Simulation summary

Cu4 Fe1 Ge2 S7 (space group #5) by DFT-r2SCAN → energy of formation -0.4 eV per atom